compound	symmetry	system	method	remark	result
Ag5Na7O16Sb4	P2	-	HSE06	-	conduction-band effective mass 0.42 m_e
AgBi2F8	C2/m	(110) surface plane, 7.0 Å film	GAM	doubtful: it includes the strain energy of another functional's geometry	surface energy 0.2 J/m2